Simulation summary

* GdFe₂B₂ (I4/mmm, No. 139): TM density of states N(E) averaged over approximately E_F ± 0.2 eV 0.664 states/eV per atom, DOS spin polarization near E_F -42.82 %, largest local spin magnetic moment μ_spin 6.814 μB
* Zr₂ZnSi (010) surface (Amm2, No. 38), 7.6 Å thick layer: DFT-r2SCAN density of states N(E) averaged over approximately E_F ± 0.2 eV 0.721 states/eV per atom
* Mg₃Y₂Co₂ (100) surface (Cmmm, No. 65), 3.7 Å thick layer: DFT-r2SCAN magnetic moment per atom 0.3 Bohr magnetons per atom
* Mg₃La₃AuIn₂ (P31m, No. 157), neutral V_In, 27-atom cell, μ_i = μ_i(pure element): AM05 (remark: doubtful: it includes the strain energy of another functional's geometry) formation enthalpy 2.1 eV
* Sc2Te3 (Immm), (010) surface, 14.4 Å film: DFT-PBEsol ionization energy 4.9 eV
* UIrSn (P6̄2m, No. 189): DFT-PBEsol calculated VBM–CBM gap 0.0 eV
* BaIn₃Bi₂ (110) surface (C2/m, No. 12), 5.3 Å thick layer: DFT-HSE06 density of states N(E) averaged over approximately E_F ± 0.2 eV 0.301 states/eV per atom
* CuHgSI (010) surface (Pna2₁, No. 33), 4.2 Å thick layer: HISS calculated lowest direct bandgap 3.537 eV
* SnS (P4/nmm), (001) surface, 5.7 Å film: DFT-PBEsol ionization energy 4.4 eV [expt.: SnS (Pnma): ionisation energy = 4.71 eV (single crystal, 300 K, XPS)]
* Sr₃Al₂Ge₄ (C2/m, No. 12): DFT-r2SCAN lattice parameter a 12.70 Å, b-axis length 4.184 Å, c 8.872 Å, crystal density 4.565 g cm⁻³, ⟨d_NN⟩ 2.752 Å, lattice angle β of the conventional cell 110.4 °
* tolovkite (IrSbS) (P213), Br substituting for S, 1 in 8: AM05 calculated HOMO-LUMO gap 0.000 eV
* TiGeTe₄, neutral V_Ti in a sheet, supercell size: 36 atoms: DFT-r2SCAN vertical height h between the lowest and highest atoms 7.177 Å, mean outward displacement of first-shell atoms from the defect site 0.041 Å, greatest distance moved by any host atom 0.416 Å